In2V2O7 (Fd-3m), (331) surface
functional: r2SCAN
surface energy: 0.87 J m-2

BaAu$_{2}$SnSe$_{4}$ (I222), (010) slab
functional: r2SCAN
surface energy: 0.15 J m-2

ordered CaHf$_{0.25}$Ti$_{0.75}$O$_{3}$ (P2$_{1}$/c), (110) slab
functional: r2SCAN
surface energy: 1.30 J m-2

ordered HfGe$_{0.5}$Si$_{1.5}$ (Amm2), (115) slab
functional: r2SCAN
surface energy: 1.58 J m-2

BaMg$_{2}$N$_{2}$ (P$\bar{3}$m1), (01$\bar{1}$1) slab
functional: r2SCAN
surface energy: 0.58 J m-2

chalcopyrite-type BeSiP$_{2}$, (100) slab
functional: r2SCAN
surface energy: 1.36 J m-2

NbMnCo (Imma), (103) slab
functional: r2SCAN
surface energy: 2.55 J m-2

NiTe3 (P-3m1), (0001) surface, no spin
functional: r2SCAN+rVV10
surface energy: 0.21 J m-2

KNbTe$_{2}$ (R3m), (01$\bar{1}$2) slab
functional: r2SCAN+rVV10
remark: may be polar
surface energy: 0.42 J m-2

ordered BeGe$_{0.4}$Si$_{0.6}$N$_{2}$ (Pna2$_{1}$), (010) slab
functional: r2SCAN
surface energy: 2.37 J m-2

Ca$_{5}$AlSiSb (Ima2), (211) slab
functional: r2SCAN
surface energy: 0.71 J m-2

ordered In$_{0.75}$Al$_{0.25}$As (P$\bar{4}$3m), (331) slab
functional: r2SCAN
remark: may be polar
surface energy: 0.79 J m-2

CeCoGa (C2/m), (100) surface, no spin
functional: PBEsol
surface energy: 1.19 J m-2

cubic Sc2O3 (Ia-3), (111) surface
functional: r2SCAN
surface energy: 1.14 J m-2

RhHg$_{4}$ (Im$\bar{3}$m), (211) slab
functional: r2SCAN+rVV10
surface energy: 0.92 J m-2

Li$_{2}$Mg$_{3}$Ni (P$\bar{3}$m1), (10$\bar{1}$1) slab, spin-unpolarized
functional: r2SCAN
surface energy: 0.80 J m-2

LiSrCaMg$_{2}$AlN$_{4}$ (C2/m), (201) slab
functional: r2SCAN
surface energy: 0.86 J m-2

GdMgAlSiN$_{4}$ (I$\bar{4}$), (102) slab
functional: r2SCAN
surface energy: 1.90 J m-2

Ba$_{2}$HfTaO$_{6}$ (Fm$\bar{3}$m), (100) slab
functional: r2SCAN
surface energy: 1.25 J m-2

Ba$_{2}$Sc$_{2}$O$_{5}$ (Ima2), (211) slab
functional: r2SCAN
surface energy: 0.95 J m-2

Sc$_{2}$GeSe$_{4}$ (R$\bar{3}$m), (0001) slab
functional: r2SCAN+rVV10
surface energy: 0.14 J m-2

Cs$_{4}$PbMg$_{3}$I$_{12}$ (R$\bar{3}$m), (01$\bar{1}$2) slab
functional: r2SCAN
surface energy: 0.09 J m-2

OsIr2 (Immm), (101) surface
functional: r2SCAN
surface energy: 2.74 J m-2

Ag$_{8}$Ru$_{8}$O$_{27}$ (Pm), (001) slab
functional: r2SCAN
remark: perhaps lowered by a distortion
surface energy: 0.79 J m-2

CeTe$_{2}$O$_{6}$ (P2$_{1}$/c), (10$\bar{1}$) slab
functional: r2SCAN
surface energy: 0.44 J m-2

gallium antimonide, (311) slab
functional: r2SCAN+rVV10
surface energy: 0.76 J m-2

double perovskite strontium aluminum tantalate, (311) slab
functional: r2SCAN
surface energy: 1.53 J m-2

ordered MnGe$_{0.25}$Si$_{0.75}$ (R3), (11$\bar{2}$0) slab
functional: r2SCAN
surface energy: 1.56 J m-2

LiTa$_{3}$C$_{2}$S$_{2}$ (R$\bar{3}$m), (0001) slab
functional: r2SCAN
surface energy: 0.75 J m-2

Sc$_{3}$V$_{13}$C$_{14}$ (R32), (10$\bar{1}$1) slab
functional: r2SCAN
surface energy: 1.59 J m-2

CuZnTi$_{4}$N$_{3}$ (P3m1), (0001) slab
functional: r2SCAN
surface energy: 1.37 J m-2

PtMo2N3 (P-6m2), (10-10) surface
functional: r2SCAN
surface energy: 2.41 J m-2